Calculated properties

When PuPtPbO₆ (P3̄1c) is calculated with DFT-r2SCAN, the size of the O NMR quadrupolar coupling CQ is 6.32 MHz and the highest nuclear quadrupole resonance frequency of oxygen is 1.74 MHz.
We ran DFT-HSE06 on Cu2U3S7 (P63) and found that its calculated band gap Eg is 1.28 eV.
We ran DFT-r2SCAN on NiFe₄Mo (F4̄3m) and found that its small-sphere absorption in water over the 400–700 nm range is 9.8 μm²/μm³ and its small-sphere absorption in water over the 700–1350 nm range is 3.4 μm²/μm³.
When Hf4ZrFe5 (P4/mmm) is calculated with DFT-r2SCAN, the B0 is 149 GPa.
We ran r2SCAN+U+rVV10 shifted to the HSE06 gap on MnCuCs₂I₆ (I4/mmm) and found that its calculated absorption onset energy minus bandgap is 0.17 eV, its absorption threshold for vertical transitions at α = 10 μm⁻¹ is 0.96 eV, its direct absorption coefficient at 589 nm is 4.9 per μm and its η_max of an ideal 0.5 μm thick solar cell (direct transitions only) is 20.7 %.
When PuCa₂Rb₃O₆ (C2/m) is calculated with DFT-HSE06, the calculated smallest direct band-gap energy Eg,dir is 3.20 eV.
When Ba2In5Ge3 (P-4m2) is calculated with DFT-r2SCAN, the worst-axis ρ0λ is 240 ×10⁻¹⁶ Ω m².
When RhTi₃N (Cmcm) is calculated with DFT-r2SCAN, the R at λ = 450 nm is 46 %, the R at λ = 550 nm is 54 %, the R at λ = 633 nm is 56 % and the R at λ = 650 nm is 55 %.
When Mn₃Zn₂O₈ (P6₃mc) is calculated with DFT-HSE06, the maximum absolute local magnetic moment on Mn (atomic-sphere integration) is 2.62 Bohr magnetons.
We ran DFT-HSE06 on CeTlLiBr₆ (P3̄1c) and found that its calculated smallest direct band-gap energy Eg,dir is 1.70 eV, its calculated band-gap energy (incl. SOC) is 1.49 eV and its calculated smallest direct gap including spin–orbit coupling (SOC) is 1.55 eV.
We ran r2SCAN+rVV10 on C₃H₈N₁₀O (P1̄) and found that its electron effective mass is 11.00 m_0.
We ran r2SCAN+rVV10 on defect stannite ZnIn2Se4 (I-42m) and found that its energy separation between the two highest valence bands is 0.00 eV.
We ran DFT-r2SCAN on Ti4C2SbS (P-6m2) and found that its L* value is 77, its a* is 2, its CIE 1976 b* coordinate is 14 and its CIELAB chroma is 14.
We ran r2SCAN+rVV10 shifted to the HSE06 gap on K2BrCl8 (P-1) and found that its refractive index n at 45° from [010] (λ = 589 nm) is 0.72, its principal refractive index at 589 nm (35° from a) is 1.37 and its refractive index n at 49° from [010] (λ = 589 nm) is 2.49.
When CuPd₇Sb₂ (I4/mmm) is calculated with DFT-r2SCAN, the bare plasma frequency ωpl is 5.05 eV, the root-mean-square Fermi velocity is 6.86 ×10⁵ m/s, the ρ0λ product is 14.4 ×10⁻¹⁶ Ω m², the lowest free-carrier plasma energy is 4.65 eV, the largest intraband plasma frequency is 5.75 eV and the resistivity × MFP along the best axis is 11.6 ×10⁻¹⁶ Ω m².
When PbCaTl₂O₆ (R3) is calculated with DFT-r2SCAN, the energy separation between the two highest valence bands is 0.00 eV.